Within HSE06 hybrid DFT, a slab model of the (11-20) surface of BiTlNaRb (~11 Å thick, indexed on the ordered crystal's axes, outermost Na replaced by In) is found to have a theoretical band gap of 0.68 eV.